* tetragonal RuZrPbSrO$_6$ [I$\bar{4}$, no. 82]: PBEsol electronic density of states at the Fermi level N(E$_F$) 0.286 states/eV per atom, spin polarization near E$_F$ -99.92 %, maximum local spin moment 1.371 μB
* orthorhombic AlHfN [Pmn2$_1$, no. 31]: r²SCAN electronic density of states at the Fermi level N(E$_F$) 0.279 states/eV per atom
* cubic MoTi [Pm$\bar{3}$m, no. 221]: r²SCAN electronic density of states at the Fermi level N(E$_F$) 1.858 states/eV per atom, average Fermi velocity 4.253 10⁵ m/s
* NbW [Cmmm]: PBE electronic density of states at the Fermi level N(E$_F$) 0.612 states/eV per atom, average Fermi velocity 7.560 10⁵ m/s